First-principles data

We ran AM05 on Co2Ru (P-3m1, #164) and found that its total magnetic moment per atom is 0.99 μ_B/atom. When Sc2In2Al3N7 (R3m) (+1.5% biaxial strain in the (0001) plane) is calculated with DFT (PBEsol), the length of lattice vector a is 3.124 Å, the c is 52.70 Å, the ρ_calc is 5.574 g/cc, the ⟨dNN⟩ is 2.168 Å, the minimum distance from Al to its nearest neighbors is 2.109 Å and the longest center-to-vertex distance in the Al coordination polyhedron is 2.143 Å.